## Pb3Sn2SSe4 (space group No. 160)
MACE-MPA-0 (machine-learned potential) results
bulk modulus B_0: 45 GPa